Computed values

| Compound | Symmetry | Functional | Result |
|---|---|---|---|
| SnLu4N2S | P-6m2 | PET-MAD-S 1.6 (machine-learned potential) | Voigt–Reuss–Hill shear modulus 78.61 GPa; Young's modulus E in the Hill approximation 191.7 GPa; stiffness matrix element C11 208.1 GPa; stiffness matrix element C12 65.45 GPa; stiffness matrix element C13 64.74 GPa; stiffness matrix element C33 219.1 GPa |
| LiNaCs2Te2 | P-4m2 | DFT-r2SCAN | average electronic part of the relative permittivity 4.063; polarization-averaged long-wavelength refractive index 2.016; n_e − n_o -0.054 |
| NbTi3Si2Ge2 | Pm | DFT-PBEsol | volume per atom 15.2 Å³/atom |
| Cu4HfMg | F-43m | DFT-r2SCAN | unit cell dimension a 6.972 angstrom; density 8.957 g/cm^3; ⟨d_NN⟩ 2.603 angstrom |